First-principles data

- interstitial H at the Σ5 (210)[001] symmetric tilt grain boundary in fcc Cu, one H atom per 0.14 nm² of boundary, pulled along its normal at 0 K with the lateral lattice held, 30-site bicrystal 3.6 Å across at its narrowest with boundaries 12 Å apart, strain counted from the clean bicrystal's length, tension positive: RPBE (remark: not fully relaxed) normal stress (at 15% strain) 7.3 GPa, normal stress (at 27% strain) 7.2 GPa
- Cd substituting for Al at the Σ7 (321)[-111] symmetric tilt grain boundary in fcc Al, one Cd atom per 0.30 nm² of boundary, pulled along its normal at 0 K with the lateral lattice held, 52-site bicrystal 4.9 Å across at its narrowest with boundaries 14 Å apart, strain counted from the clean bicrystal's length, tension positive: RPBE normal stress (at 15.75% strain) 6.1 GPa, normal stress (at 18% strain) 4.6 GPa, normal stress (at 21% strain) 5.3 GPa